Calculated properties

When a substitutional rhenium impurity at the manganese site in Al<sub>2</sub>MnTi (P4/mmm) (1 out of 8) is calculated with BEEF-vdW (remark: doubtful: it includes the strain energy of another functional's geometry), the substitution energy is 0.5 eV.